When LiCu8 in I4/mmm is calculated with r2SCAN meta-GGA, the volume is 11.5 Å³/atom.